{"compound": "RhTiHf2", "space_group": "P4/mmm", "system": "in the Hf2ZrRh lattice", "method": "DFT-LDA", "electronic density of states near the Fermi level (within about 0.2 eV) [states/eV per atom]": 1.240}